Task: estimate the PBEsol on HSE06 bands with spin–orbit coupling result for tetragonal lead(II) titanate (+1.2% shear strain between [100] and [001]).
Answer: orientation-averaged mobility of holes at 300 K 61.16 cm²/(V s)

Task: estimate the SCAN0 result for tetragonal Ge1 Te4 Zn2 (I4̄2m).
Answer: theoretical direct band gap 2.526 eV

Q: What does LDA give for monoclinic Ba3 Hf1 P6 Ti2 (C2/m)?
A: The average DOS within approximately ±0.4 eV of the Fermi level is 0.328 states/eV per atom.

Task: estimate the LDA result for rhombohedral Al4 As4 Cd1 Se1 (R3m).
Answer: cell volume per atom 23 Å³ per atom

Q: What does vdW-DF3-opt1 give for orthorhombic Ag2 Hg1 Pb1 Se2 Te2 (Fmm2)?
A: The cell volume per atom is 31 Å³ per atom.

Task: estimate the BEEF-vdW result for tetragonal Se2 Zr3 (I4/mmm).
Answer: formation energy per atom -1.0 eV per atom

Q: What does r²SCAN+rVV10 give for Pb3TeO4I2 (Amm2)?
A: The formation energy per atom is -1.3 eV per atom.

Task: estimate the RPA@r²SCAN result for tetragonal Ni1 Rh1 Y2 (P4/mmm) (remark: doubtful: it includes the strain energy of another functional's geometry).
Answer: formation energy per atom -0.6 eV per atom

Q: What does GFN1-xTB (tight binding) give for GeSi5 (P3m1) (at 1 GPa)?
A: The cell volume per atom is 22 Å³ per atom.

Q: What does r2SCAN give for rhombohedral Ta3 V2 (R3̄m) (on the lattice of V2Mo3)?
A: The ρ_0 × λ (∥ c) is 5.351 10⁻¹⁶ Ω m².

Task: estimate the optB88-vdW result for CdHg4Se3Te2 (Imm2).
Answer: formation energy per atom -0.3 eV per atom

Q: What does BEEF-vdW give for trigonal ordered PtS₀.₆SeTe₀.₄ (P3m1) (at 4 GPa)?
A: The average DOS within approximately ±0.4 eV of the Fermi level is 0.309 states/eV per atom.

Task: estimate the PET-MAD-S 1.6 (machine-learned potential) result for tetragonal Ag5 F8 La1 (I4̄m2).
Answer: cell volume per atom 15 Å³ per atom

Task: estimate the r2SCAN result for Ca2AuIn3 (Cm).
Answer: mean first-shell distance ⟨R⟩ for the In site 3.081 Å

Q: What does SCAN+rVV10 give for orthorhombic ordered ZrTa₀.₅Nb₀.₅Ge (Immm)?
A: The cell volume per atom is 18 Å³ per atom.

Task: estimate the mBEEF result for rhombohedral F6 Ni1 Pd1 (R3̄) (remark: doubtful: it includes the strain energy of another functional's geometry).
Answer: formation energy per atom -1.8 eV per atom